Calculated properties

ScAlCTe (R3m) by HSE03 => calculated band gap E_g 1.17 eV
magnesium cadmium oxide Mg₂CdO₃ (Immm) by PBEsol => E_form -2.14 eV/atom